With r2SCAN+rVV10, we obtain for the ligand transfer F* + Al(C2H5)3 → C2H5* + AlF(C2H5)2, which hands C2H5 to a top Si atom (originally bonded to 3 O and 1 F) on amorphous-phase SiO₂, θ(F) = 4.1 nm⁻² (1.45 nm^2 surface supercell) (remark: this method missed its lab check on barriers; a higher saddle may lie on the way; one patch of a glass that a learned potential made; the surface is metastable, as it has a lower form) an activation barrier (from the adsorbed state) of 0.88 eV, a transition-state energy (relative to the separated reactants) of 0.15 eV and a reverse barrier (from the adsorbed products) of 1.34 eV.
Calculations on the etch step (*Si)2(*SiH)Si(NH2) + HBr(g) → (*Si)2(*SiH)SiBr + NH3(g) (HBr replacing NH2) on NH₂/H-terminated Si(100)-(2×1) (one of each per dimer, all NH₂ on one side of the row) (supercell cross-section 1.18 nm²) with HSE06-D3(BJ)//r2SCAN+rVV10 (remark: r2SCAN+rVV10 missed its lab check on barriers; a higher saddle may lie on the way; a lower path may exist; the saddle covers only a later part of the step) yield an activation barrier (from the adsorbed state) of 0.50 eV and a transition-state energy (relative to the separated reactants) of -0.63 eV.